{"formula": "CH₂C(C)C(C)CH* dissociation into CH₂CC* and CHCC* on Ru(10-11)", "xc": "harmonic transition-state theory on optB88-vdW//rev-vdW-DF2", "remark": "the same calculation in rev-vdW-DF2 missed its lab check on barriers", "base-10 logarithm of the forward reaction rate constant in s⁻¹ at 200 °C": 5.1, "base-10 logarithm of the forward reaction rate constant in s⁻¹ at 300 °C": 6.7, "base-10 logarithm of the forward reaction rate constant in s⁻¹ at 400 °C": 7.7, "log10 of the reverse rate constant in s⁻¹ at 300 °C, per site at unit coverages": 3.6}
{"formula": "the reaction CH3OH* → CH3O* + H* on Si-terminated IrSi(011) (axes b < a < c)", "xc": "harmonic transition-state theory on r²SCAN+rVV10//rev-vdW-DF2", "remark": "the same calculation in rev-vdW-DF2 missed its lab check on barriers", "base-10 logarithm of the forward reaction rate constant in s⁻¹ at 200 °C": 12.0, "base-10 logarithm of the forward reaction rate constant in s⁻¹ at 300 °C": 12.1, "base-10 logarithm of the forward reaction rate constant in s⁻¹ at 400 °C": 12.2, "log10 of the reverse rate constant in s⁻¹ at 300 °C, per site at unit coverages": 3.1, "common logarithm of the reaction probability per molecule striking the surface from the gas at 300 °C": 0.0}
{"formula": "transformation of surface-bound Ta(NH)F₅ into surface-bound Ta(HF)NF₄ on the nitrogen-terminated (10-11) face of epsilon-TaN", "xc": "harmonic transition-state theory on optB88-vdW//rev-vdW-DF2", "remark": "the same calculation in rev-vdW-DF2 missed its lab check on barriers; a lower path, on which other bonds change too, may exist; the barrier may be far too high, as the path may not begin at the reactant's lowest pose; only an estimate, as no saddle converged", "base-10 logarithm of the forward reaction rate constant in s⁻¹ at 200 °C": -8.2, "base-10 logarithm of the forward reaction rate constant in s⁻¹ at 300 °C": -4.4, "base-10 logarithm of the forward reaction rate constant in s⁻¹ at 400 °C": -1.6, "log10(k_−1/s⁻¹), reverse step, T = 300 °C": 8.0}
{"formula": "carbon-depositing step CCHCHCHCC* → CCHCHCHC* + C* on the (111) face of iridium", "xc": "harmonic transition-state theory on rev-vdW-DF2", "remark": "this method missed its lab check on barriers", "base-10 logarithm of the forward reaction rate constant in s⁻¹ at 200 °C": 4.0, "base-10 logarithm of the forward reaction rate constant in s⁻¹ at 300 °C": 5.6, "base-10 logarithm of the forward reaction rate constant in s⁻¹ at 400 °C": 6.7, "log10 of the reverse rate constant in s⁻¹ at 300 °C, per site at unit coverages": 0.1}
{"formula": "splitting of chemisorbed CH₃CHCH into adsorbed CH₃CCH and a hydrogen adatom on Al-terminated Al₃Ti(110)", "xc": "harmonic transition-state theory on rev-vdW-DF2", "remark": "this method missed its lab check on barriers", "base-10 logarithm of the forward reaction rate constant in s⁻¹ at 200 °C": 7.4, "base-10 logarithm of the forward reaction rate constant in s⁻¹ at 300 °C": 8.3, "base-10 logarithm of the forward reaction rate constant in s⁻¹ at 400 °C": 8.9, "log10 of the reverse rate constant in s⁻¹ at 300 °C, per site at unit coverages": 7.6}
{"formula": "N₂H₄(a) → NH₂NH(a) + H(a) on the Mo(110) surface with a preadsorbed oxygen density of 8.0 atoms/nm²", "case": "supercell area of 1.12 nm²", "xc": "harmonic transition-state theory on rev-vdW-DF2", "remark": "this method missed its lab check on clean surfaces' barriers; the barrier may be too high, as the path starts above the reactants' lowest state", "base-10 logarithm of the forward reaction rate constant in s⁻¹ at 200 °C": 3.3, "base-10 logarithm of the forward reaction rate constant in s⁻¹ at 300 °C": 4.8, "base-10 logarithm of the forward reaction rate constant in s⁻¹ at 400 °C": 6.0, "log10 of the reverse rate constant in s⁻¹ at 300 °C, per site at unit coverages": -2.2}
{"formula": "reaction HMe-amd* → Me-amd* + H* on Ru/Si-terminated CsCl-type RuSi(110)", "case": "HMe-amd: N,N'-dimethylacetamidine, Me-amd: N,N'-dimethylacetamidinate", "xc": "harmonic transition-state theory on optB88-vdW//rev-vdW-DF2", "remark": "the same calculation in rev-vdW-DF2 missed its lab check on barriers", "base-10 logarithm of the forward reaction rate constant in s⁻¹ at 200 °C": 7.6, "base-10 logarithm of the forward reaction rate constant in s⁻¹ at 300 °C": 8.4, "base-10 logarithm of the forward reaction rate constant in s⁻¹ at 400 °C": 9.0, "log10 of the reverse rate constant in s⁻¹ at 300 °C, per site at unit coverages": 5.3, "common logarithm of the reaction probability per molecule striking the surface from the gas at 300 °C": 0.0}
{"formula": "elementary step CCHCHCCHCHCH₂CO* + O* → CCHCHCCHCHCHCO* + OH* on Rh(211)", "xc": "harmonic transition-state theory on optB88-vdW//rev-vdW-DF2", "remark": "the same calculation in rev-vdW-DF2 missed its lab check on barriers", "log10 of the forward rate constant in site⁻¹ s⁻¹ at 200 °C and unit coverages": -1.0, "log10 of the forward rate constant in site⁻¹ s⁻¹ at 300 °C and unit coverages": 1.5, "log10 of the forward rate constant in site⁻¹ s⁻¹ at 400 °C and unit coverages": 3.2, "log10 of the reverse rate constant in s⁻¹ at 300 °C, per site at unit coverages": 0.0}
{"formula": "reaction Al(N(CH3)2)(Cp)* → Al(Cp)* + N(CH3)2* on Al-terminated Al3Ta(110)", "xc": "harmonic transition-state theory on r²SCAN+rVV10//rev-vdW-DF2", "remark": "the same calculation in rev-vdW-DF2 missed its lab check on barriers", "base-10 logarithm of the forward reaction rate constant in s⁻¹ at 200 °C": 1.2, "base-10 logarithm of the forward reaction rate constant in s⁻¹ at 300 °C": 3.3, "base-10 logarithm of the forward reaction rate constant in s⁻¹ at 400 °C": 4.8, "log10 of the reverse rate constant in s⁻¹ at 300 °C, per site at unit coverages": 7.6}
{"formula": "the reaction HCOOH* → HCOO* + H* on Co(0001)", "xc": "harmonic transition-state theory on rev-vdW-DF2", "remark": "this method missed its lab check on barriers", "base-10 logarithm of the forward reaction rate constant in s⁻¹ at 200 °C": 11.1, "base-10 logarithm of the forward reaction rate constant in s⁻¹ at 300 °C": 11.5, "base-10 logarithm of the forward reaction rate constant in s⁻¹ at 400 °C": 11.8, "log10 of the reverse rate constant in s⁻¹ at 300 °C, per site at unit coverages": 4.0, "common logarithm of the reaction probability per molecule striking the surface from the gas at 300 °C": -0.1}
{"formula": "splitting of chemisorbed CH₃NCH into adsorbed CH₃NC and a hydrogen adatom on Al-terminated RuAl(100)", "xc": "harmonic transition-state theory on optB88-vdW//rev-vdW-DF2", "remark": "the same calculation in rev-vdW-DF2 missed its lab check on barriers", "base-10 logarithm of the forward reaction rate constant in s⁻¹ at 200 °C": 2.8, "base-10 logarithm of the forward reaction rate constant in s⁻¹ at 300 °C": 4.5, "base-10 logarithm of the forward reaction rate constant in s⁻¹ at 400 °C": 5.8, "log10 of the reverse rate constant in s⁻¹ at 300 °C, per site at unit coverages": 9.9}
{"formula": "CH₂CHCCH_ads → CHCHCCH_ads + H_ads on aluminum-terminated theta-phase CuAl₂(001)", "xc": "harmonic transition-state theory on RPBE//rev-vdW-DF2", "base-10 logarithm of the forward reaction rate constant in s⁻¹ at 200 °C": 4.1, "base-10 logarithm of the forward reaction rate constant in s⁻¹ at 300 °C": 5.7, "base-10 logarithm of the forward reaction rate constant in s⁻¹ at 400 °C": 6.8, "log10 of the reverse rate constant in s⁻¹ at 300 °C, per site at unit coverages": 8.1, "common logarithm of the reaction probability per molecule striking the surface from the gas at 300 °C": 0.0}
{"formula": "the reaction WOBr* → WBr* + O* on W(110)", "xc": "harmonic transition-state theory on optB88-vdW//rev-vdW-DF2", "remark": "the same calculation in rev-vdW-DF2 missed its lab check on barriers; further bonds break past the saddle", "base-10 logarithm of the forward reaction rate constant in s⁻¹ at 200 °C": 1.0, "base-10 logarithm of the forward reaction rate constant in s⁻¹ at 300 °C": 3.0, "base-10 logarithm of the forward reaction rate constant in s⁻¹ at 400 °C": 4.4, "log10 of the reverse rate constant in s⁻¹ at 300 °C, per site at unit coverages": 3.9}
{"formula": "reaction Hacac* → acac* + H* on Al/Co-terminated CoAl(110)", "case": "Hacac: acetylacetone (enol), acac: acetylacetonate", "xc": "harmonic transition-state theory on RPBE//rev-vdW-DF2", "remark": "the reactant is unbound in this method, so this means little", "base-10 logarithm of the forward reaction rate constant in s⁻¹ at 200 °C": 11.6, "base-10 logarithm of the forward reaction rate constant in s⁻¹ at 300 °C": 11.8, "base-10 logarithm of the forward reaction rate constant in s⁻¹ at 400 °C": 12.0}
{"formula": "CCHCHC* → CHCHC* + C* on Al-terminated γ-TiAl(110)", "xc": "harmonic transition-state theory on optB88-vdW//rev-vdW-DF2", "remark": "the same calculation in rev-vdW-DF2 missed its lab check on barriers", "base-10 logarithm of the forward reaction rate constant in s⁻¹ at 200 °C": -2.4, "base-10 logarithm of the forward reaction rate constant in s⁻¹ at 300 °C": 0.2, "base-10 logarithm of the forward reaction rate constant in s⁻¹ at 400 °C": 2.1, "log10 of the reverse rate constant in s⁻¹ at 300 °C, per site at unit coverages": 4.0}
{"formula": "splitting of chemisorbed CH₃CC into adsorbed CH₂CC and a hydrogen adatom on Si-terminated NiSi₂(111)", "xc": "harmonic transition-state theory on rev-vdW-DF2", "remark": "this method missed its lab check on barriers", "base-10 logarithm of the forward reaction rate constant in s⁻¹ at 200 °C": 0.7, "base-10 logarithm of the forward reaction rate constant in s⁻¹ at 300 °C": 2.7, "base-10 logarithm of the forward reaction rate constant in s⁻¹ at 400 °C": 4.1, "log10 of the reverse rate constant in s⁻¹ at 300 °C, per site at unit coverages": 4.5}